1. orthorhombic TaSi (Cmcm): MACE-MPA-0 (machine-learned potential) formation energy -0.44 eV atom⁻¹
2. cubic InZn2Sr (F-43m), same cell size and shape as SrMg2In: LDA (VWN) average DOS within approximately ±0.2 eV of the Fermi level 0.563 states/eV per atom
3. Pb2CdSnTe4 (R3m): HSE06 calculated minimum vertical band gap 0.946 eV, directional harmonic mean hole mass ⟨1/mh*⟩⁻¹ 0.232 m0
4. rhombohedral ZnYSbS (R-3m): LDA average volume per atom 23.1 Å3/atom
5. cubic AlCu2Rh (F-43m): BEEF-vdW average volume per atom 13.2 Å3/atom
6. NaAsSe3 (C2/m): PBEsol (remark: doubtful) average high-frequency dielectric constant 14.25, directionally averaged long-wavelength refractive index 3.775
7. CrN2 (P-6m2): BEEF-vdW lowest optical-branch frequency at the BZ center (negative for an imaginary mode) 599.6 cm^-1
8. orthorhombic Ni5Nb (Cmmm): HSE06 (remark: doubtful: the average over energy may be far from the value at the Fermi level itself, and can even change the other way) average DOS within approximately ±0.2 eV of the Fermi level 0.448 states/eV per atom